r²SCAN predicts that K₂Al₂O₃F₂ (space group C2/m) has a calculated widest band gap in the vicinity of the Fermi level of 4.800 eV and a calculated highest occupied to lowest unoccupied eigenvalue gap of 4.800 eV. HISS predicts that the Hf_Sn defect in 1T-tin diselenide (space group P3̄m1) (16.7% Hf substitution) has a calculated widest band gap in the vicinity of the Fermi level of 1.345 eV and a calculated highest occupied to lowest unoccupied eigenvalue gap of 1.345 eV. When undoped SnSe2 (P-3m1) is measured, the band gap is 1.05 eV (approximate value). HSE06 predicts that the Na_Ba defect in BaAgCrTe₃ (space group P2₁/m) (1 in every 4 substituted) (remark: doubtful: the moment doesn't fit the electron count, so bands are partly filled on this k-mesh) has a calculated widest band gap in the vicinity of the Fermi level of 0.256 eV, a calculated highest occupied to lowest unoccupied eigenvalue gap of 0.000 eV, a M_tot per cell of 11.5 μ_B and a largest local spin magnetic moment μ_spin of 3.448 μ_B. LDA predicts that the Br_Se defect in RbAg₃Se₂ (space group P3̄m1) (1 in every 12 substituted) has a calculated widest band gap in the vicinity of the Fermi level of 0.793 eV and a calculated highest occupied to lowest unoccupied eigenvalue gap of 0.059 eV.